Simulation summary

formula & case & theory & remark & result \\
\hline
Si-O bond breaking by OH⁻ (aqueous, SiO_xN_y cluster model Si(NHSiH$_{3}$)$_{2}$(OH)-OSiH$_{3}$) & associative attack at 1 molar etchant, with 3 more water molecules included explicitly & ωB97M-V/SMD//B3LYP-D4 & this method missed its lab check & in vacuo electronic energy contribution to the free energy of activation at 25 °C 20.6 kJ mol⁻¹; implicit solvation contribution to the free energy barrier at 25 °C 26.5 kJ mol⁻¹; ZPE correction to the activation free energy at 25 °C -8.1 kJ mol⁻¹; thermal enthalpy term ΔH‡_therm of the Gibbs energy of activation at 25 °C -0.6 kJ mol⁻¹; entropy correction (-TΔS) to the Gibbs activation energy at 25 °C 0.5 kJ mol⁻¹ \\
gaseous Fe(PF3)3 & name: tris(trifluorophosphine)iron & ωB97X-D3(BJ) & - & ZPE correction 0.875 eV \\
aqueous conversion of [Mg(C6H4O2)(H2O)4] (octahedral, singlet, ligand bound by 2 phenolic O) to [Mg(C6H5O2)(OH)(H2O)3] (octahedral, singlet, ligand bound by 1 phenolic O and 1 phenolic OH, protonated at coordinated phenolic O) & balanced by liquid water; ligand, in any protonation state: catecholate & ωB97M-V/SMD//B3LYP-D4 with no outer waters & not checked against measurements & standard Gibbs free energy change at 25 °C 22.8 kJ mol⁻¹ \\
polar Pca2₁ phase of Hf$_{0.5}$Zr$_{0.5}$O$_{2}$ with 3.12 cat.% In and 3.12 cat.% Ta & unstressed, a single quasi-random Hf$_{15}$Zr$_{15}$InTaO$_{64}$ supercell, uniform P reversal in which polar and spacer layers trade places & r2SCAN meta-GGA & not checked against measurements & energy offset of the reversed-polarization state from the starting state, without dopant migration -0.4 meV per formula unit; switched charge density along c divided by two (P$_{s}$) 51.6 μC/cm2 \\
gaseous SiI2 & - & PBE0-D3(BJ) & - & Si-I bond length (central atom to ligand) 2.475 Å; partial charge on the central Si from IAO population analysis 0.24 e; QTAIM charge on the central Si 1.05 e \\
Ru(0001) with a quarter monolayer of atomic oxygen adsorbed at hcp hollows in a (2×2) arrangement & surface Ru atom (bonded to 9 Ru, and to O and C of the adsorbate; 1.2 Å below the adsorbate-free surface's top heavy atom; one of 2 alike) beside reacted Cr(CO)6 (split into C5CrO5 (on Ru) and CO (on Ru)), surface coverage 0.99 nm⁻² & RPBE ΔSCF on r²SCAN+rVV10 geometries & its lab check passed, but had no case like this; other products may be lower & Fermi-referenced Ru 3d5/2 XPS binding energy calibrated to a single measured peak 279.84 eV; ruthenium 3d5/2 core-electron binding energy shift (ΔCEBE) from the same level in the substrate -0.16 eV \\
amorphous InGaZnO$_{4}$ & Ga atom (with a share of the trapped electrons; neighbours O at 1.96, 2.05 and 2.11 Å; nearest metal Zn at 2.54 Å; 3.35 Å from the defect) at an O vacancy (charge 0; the missing O was bonded to 2 Ga and 1 Zn; nearest metals Ga at 1.1 Å, Zn at 2.1 Å, Ga at 2.8 Å, Ga at 3.0 Å and Ga at 3.2 Å) & r2SCAN meta-GGA & not checked against measurements; a learned potential made the glass; with the core hole its sign may differ & Ga 1s BE shift (initial state only) vs. mean Ga BE of the defect-free film 0.19 eV; initial-state Ga 1s core-level shift (CLS) from the same atom's binding energy in the pristine structure 0.26 eV \\
N on O's site in amorphous Ga-Zn oxide (Ga:Zn = 1:5) & at an O site originally bonded to Zn at 1.82 Å, Zn at 2.05 Å, Zn at 2.12 Å, Zn at 2.18 Å & HSE06 (relaxed in HSE06) & a learned potential made the glass; not checked against measurements, and a related check on crystals missed; one site in one model & effective Hubbard correlation energy U of the defect 0.57 eV \\
thermal Ir ALD (Ir(C$_{2}$H$_{4}$)$_{2}$(acac) + Si$_{2}$H$_{6}$) on Ir(111) & doses: 10 Pa for 2 s then 100 Pa for 10 s, with 5 s purges, acac: acetylacetonate & a mean-field microkinetic model on rev-vdW-DF2 (worse than guessing on published processes) & this model missed its lab check; the model has no sink for the precursor's carbon, so any that stays limits growth; no growth of Ir, with solid SiC favoured; that may be false, as this functional puts deposition too far uphill & net growth per cycle of iridium at a deposition temperature of 200 °C 0.00 atoms/nm²; net growth per cycle of iridium at a deposition temperature of 300 °C 0.065 atoms/nm² \\
4H-carborundum & point defect $\mathrm{Zr_{i}}$, in the lowest-lying minimum on its diffusion path & GGA-PBEsol & the supercell may bias an open shell's anisotropy; not checked against measurements & lowest principal elastic dipole moment at charge 0 (positive sign: defect expands the lattice) 24.5 eV; P$_{2}$ (q = 0), elastic dipole tensor eigenvalue with P$_{1}$ ≤ P$_{2}$ ≤ P$_{3}$ (positive for expansion) 28.1 eV; largest eigenvalue of the defect force-dipole tensor at charge 0 (positive when the defect expands the lattice) 38.3 eV \\
a free-standing (111) film of 5 cation layers cut from non-polar orthorhombic (Pbcn) HfO2 & indexed on a 4.9 × 5.7 × 5.2 Å cell, with 2 × (O replaced by NH) on each face per 48 Å² cell & one-shot HSE06 on r²SCAN+rVV10 orbitals and geometries & not checked against measurements; it may have no barrier to the lower form; sensitive to the arrangement of H; only metastable & change in ionization potential relative to the bare film (from the bulk VBM, averaged over both surfaces) -0.94 eV \\
α-cristobalite SiO$_{2}$(101) surface with 2.4 OSi(CH3)3 and 2.4 OH groups per nm² & C atom (in C6H10; bonded to 3 H and C; one of 2 alike) of reacted 3-hexyne (turned into C7H13 (with CH3 from the slab, on Si)), surface coverage 0.61 nm⁻² & r²SCAN on r²SCAN+rVV10 geometries & one of several forms of this termination; other products may be lower & Bader charge on C in the ground state 0.00 e; Bader charge of C with the core hole (hole charge included) -1.10 e; Bader electron gain ΔN of the adsorbate in response to core ionization (overestimates the transferred charge) 0.16; range of initial-state C 1s core-level shifts among like atoms (max − min) 0.19 eV \\